First-principles data

Task: estimate the MACE-MPA-0 (machine-learned potential) result for SrLiCuO2 in No. 115 (2:2 superlattice).
Answer: volume per atom 15 Å3/atom

Q: What does DFT (r2SCAN) give for Ag4InBi in No. 216?
A: The formation enthalpy is 0.1 eV atom⁻¹.

Task: estimate the mTASK result for CaUSi4 in No. 51 (2:2 superlattice) (remark: not the ground state).
Answer: electronic DOS in a window of about ±0.4 eV centered on the Fermi energy 0.710 states/eV per atom, DOS spin polarization near EF 32.72 % and largest on-site spin moment 2.310 Bohr magnetons

Task: estimate the hybrid DFT (HSE06) result for TaZrInGa in No. 99.
Answer: formation enthalpy -0.3 eV atom⁻¹